Calculated properties

Calculations on an inhibitor layer of acetylacetone (enol) (bound by Hacac → C5H7O2* + ½ H2) on clean copper (111) surface (in-plane cell area 1.48 nm²) with r²SCAN+rVV10 (remark: this method missed its lab check on layers' densities and losses) yield a ΔE per molecule added, θ = 0 → 0.7 nm⁻² of -0.77 eV, a ΔE per molecule added, θ = 0.7 → 1.3 nm⁻² of -0.84 eV, a ΔE per molecule added, θ = 1.3 → 2 nm⁻² of -0.63 eV, a ΔE per molecule added, θ = 2 → 2.7 nm⁻² of -0.62 eV and a ΔE per molecule added, θ = 2.7 → 3.4 nm⁻² of -0.14 eV. With optB88-vdW//r²SCAN+rVV10, we obtain for an inhibitor layer of acetone (bound by acetone → C3H5O* + ½ H2) on clean molybdenum (110) surface (in-plane cell area 1.54 nm²) (remark: r2SCAN+rVV10 missed its lab check on layers' densities and losses) a ΔE per molecule added, θ = 0 → 0.7 nm⁻² of -1.90 eV, a ΔE per molecule added, θ = 0.7 → 1.3 nm⁻² of -1.89 eV, a ΔE per molecule added, θ = 1.3 → 2 nm⁻² of -1.89 eV, a ΔE per molecule added, θ = 2 → 2.6 nm⁻² of -1.92 eV, a ΔE per molecule added, θ = 2.6 → 3.3 nm⁻² of -1.58 eV and a ΔE per molecule added, θ = 3.3 → 3.9 nm⁻² of -1.37 eV.